Si dangling-bond trap with three C back-bonds near the nitridated SiO$_{2}$/4H-SiC interface on the polar faces, 0.7 Å into the 4H-SiC from interface 1, the Si face, (0001), of 4H-SiC against nitrided SiO2, total charge 0, reaction: Si-H + HCl → Si-Cl + H2; r2SCAN + harmonic transition-state theory (remark: one path at one site in one model; the products have a lower arrangement; only H's modes are counted; no tunnelling; not checked against measurements); kinetic isotope effect on the reverse rate, hydrogen over deuterium (at 125 °C) 2.9; kinetic isotope effect on the reverse rate, hydrogen over deuterium (at 400 °C) 2.3
regular O atom near the interface of Al2O3 on As-terminated In0.5Ga0.5As(001), 1.5 Å into the amorphous Al2O3 from interface 1, the upper As-terminated (001) face of In0.5Ga0.5As against Al2O3, total charge +1, reaction: H in a bond of the channel → H on the interface's O; r2SCAN + harmonic transition-state theory (remark: one path at one site in one model; an end point may not be fully relaxed; more than one step, with one saddle converged; only H's modes are counted; no tunnelling; not checked against measurements); kinetic isotope effect on the reverse rate, hydrogen over deuterium (at 125 °C) 4.5; kinetic isotope effect on the reverse rate, hydrogen over deuterium (at 400 °C) 2.5